## reaction Mo(C6H6)* → Mo* + C6H6* on Mo(110) precovered with 4.5 CN per nm², 1.12 nm² cell
harmonic transition-state theory on rev-vdW-DF2 results
remark: this method missed its lab check on clean surfaces' barriers; the layer rearranges into a higher form than its reference, and a lower one may exist; only an estimate, as no saddle converged
log10 of the forward rate constant in s⁻¹ (200 °C): -13.6
log10 of the forward rate constant in s⁻¹ (300 °C): -9.0
log10 of the forward rate constant in s⁻¹ (400 °C): -5.7
log10 of the backward rate constant in s⁻¹ (300 °C, per site at unit coverages): -4.7

## cyclo[CH2CH2CH2CHCH2CH2CHCH]* → cod* + H* on Ru(0001), cod: 1,5-cyclooctadiene
harmonic transition-state theory on RPBE//rev-vdW-DF2 results
log10 of the forward rate constant in s⁻¹ (200 °C): 7.4
log10 of the forward rate constant in s⁻¹ (300 °C): 8.4
log10 of the forward rate constant in s⁻¹ (400 °C): 9.2
log10 of the backward rate constant in s⁻¹ (300 °C, per site at unit coverages): 5.7